Calculated properties

## Sc4Si3 in I-43d
HSE03 results
density of states within about 0.4 eV of the Fermi energy: 0.396 states/eV per atom

## Ti2Se3 in R-3, #148, neutral interstitial hydrogen, 30-atom supercell
GFN1-xTB (tight binding) results
remark: doubtful: it relaxed to a cell whose proportions differ from the given one's by over 8%
density of states within about 0.4 eV of the Fermi energy: 2.474 states/eV per atom

## NaSrRu2O6 in Pmc2_1, #26, neutral missing strontium atom, 40-atom supercell, elemental reference states
PBEsol results
remark: doubtful
defect formation enthalpy ΔH_f: 6.4 eV

## Ba4Zn2As2BiSb in Pm, #6
SevenNet-0 (machine-learned potential) results
atomic volume: 37 A^3/atom

## (100)-oriented WCoPt2 surface in I4/mmm, #139, thickness t = 7.5 Å
r²SCAN+rVV10 results
density of states within about 0.2 eV of the Fermi energy: 0.578 states/eV per atom
spin polarization ratio near the Fermi energy: -14.70 %
largest local magnetic moment (spin contribution): 2.000 Bohr magnetons

## CuSnSb in P3m1, #156, neutral missing tin atom, 27-atom supercell, elemental reference states
HSE06 results
remark: doubtful: it includes the strain energy of another functional's geometry
defect formation enthalpy ΔH_f: 0.7 eV

## Nb3Au in P4/mmm, #123, copper-for-gold substitution, substitution level 1/8
r²SCAN results
lattice parameter a: 3.378 Å
c lattice constant: 6.197 Å
average of the 14 shortest interatomic distances from the doping site: 3.021 Å
relative change in mean atomic volume: -0.804 %

## MnFe8 in I4/mmm, (110) surface, 11.8 Å film
MACE-MPA-0 (machine-learned potential) results
surface energy: 2.5 J/m2